Simulation summary

We ran PBEsol on CsKCl2 (R-3m) and found that its unit cell dimension a is 4.626 Å, its c-axis lattice parameter is 22.97 Å, its calculated density is 2.842 g/cc, its mean nearest-neighbour distance is 3.232 Å, its minimum distance from K to its nearest neighbors is 3.174 Å and its longest center-to-vertex distance in the K coordination polyhedron is 3.174 Å.

When half-Heusler HfNiSi is calculated with PET-OMat-S+D3(BJ) (machine-learned potential), the lowest zone-center optical phonon frequency (negative if imaginary) is 251.5 1/cm.